First-principles data

Compound; Space group; Method; Remark; Bulk over shear modulus; Longitudinal sound speed [km/s]; Transverse sound speed [km/s]; Mean sound speed [km/s]; Debye temperature [K]; Minimum lattice thermal conductivity [W/(m K)]
ScHf3Zr2N6; C2/m; r2SCAN; metallic, and in good metals electrons carry most of the heat; 1.55; 6.96; 4.10; 4.54; 595; 1.6
CaLaPd4Si4; P4/mmm; r2SCAN; metallic, and in good metals electrons carry most of the heat; 2.31; 5.35; 2.81; 3.14; 357; 0.89
BaPdO3; C2/m; r2SCAN; -; 3.01; 4.31; 2.07; 2.32; 281; 0.77
Mg2Ag3In; P-3m1; r2SCAN; metallic, and in good metals electrons carry most of the heat; 2.59; 3.99; 2.02; 2.26; 254; 0.64
PdGa2Br8; C2/m; r2SCAN+rVV10; -; 1.95; 2.07; 1.14; 1.27; 121; 0.25
ZnGaAl4; P21/m; r2SCAN; metallic, and in good metals electrons carry most of the heat; 2.99; 5.40; 2.60; 2.92; 346; 0.93
Sr5Ag; P4/mmm; r2SCAN; metallic, and in good metals electrons carry most of the heat; 2.41; 2.72; 1.41; 1.57; 130; 0.24
ZrNbO4; C2/m; r2SCAN; -; 3.66; 7.12; 3.18; 3.59; 444; 1.3
CeMgNi4; F-43m; r2SCAN; metallic, and in good metals electrons carry most of the heat; 2.33; 5.25; 2.75; 3.07; 379; 1.0
La2Cu2As3O; P21/m; r2SCAN; metallic, and in good metals electrons carry most of the heat; 2.51; 4.31; 2.20; 2.47; 272; 0.67
Sc2RhGeSi; C2/m; r2SCAN; metallic, and in good metals electrons carry most of the heat; 1.69; 6.29; 3.62; 4.02; 462; 1.1
defect chalcopyrite HgIn2Te4; -; r2SCAN+rVV10; -; 1.95; 2.77; 1.53; 1.70; 155; 0.30
Nb6PtAu; Pm-3; r2SCAN; metallic, and in good metals electrons carry most of the heat; 2.53; 5.28; 2.69; 3.01; 345; 0.88
Nd3FeGaS7; P63; r2SCAN; -; 2.16; 4.54; 2.43; 2.71; 288; 0.66
Mg4Rh7Ge6; Im-3m; r2SCAN; metallic, and in good metals electrons carry most of the heat; 2.46; 5.34; 2.74; 3.07; 367; 0.97
YSc3Se4; Cmmm; r2SCAN; metallic, and in good metals electrons carry most of the heat; 2.04; 5.21; 2.84; 3.16; 340; 0.79
Sr2HfO4; P42/ncm; r2SCAN; -; 2.02; 5.74; 3.13; 3.49; 420; 1.1
Y6CuAl5; Cmmm; r2SCAN; metallic, and in good metals electrons carry most of the heat; 1.95; 5.08; 2.81; 3.13; 327; 0.73
half-Heusler HfPtGe; F-43m; r2SCAN; -; 2.42; 4.46; 2.30; 2.58; 286; 0.70
SrLaY2Co; P4/mmm; r2SCAN; metallic, and in good metals electrons carry most of the heat; 1.56; 3.79; 2.23; 2.47; 228; 0.44
Hg3(SeO4)(TeO3)2; P21; r2SCAN+rVV10; -; 3.76; 3.36; 1.49; 1.68; 203; 0.58
Y4Zn2GaAl; R-3m; r2SCAN; metallic, and in good metals electrons carry most of the heat; 1.55; 4.89; 2.88; 3.19; 334; 0.73
NiCoCr4S8; F-43m; r2SCAN; -; 2.22; 6.02; 3.19; 3.57; 411; 1.0
Ag2Ga2SeS3; C2; r2SCAN; -; 3.43; 4.27; 1.96; 2.20; 233; 0.57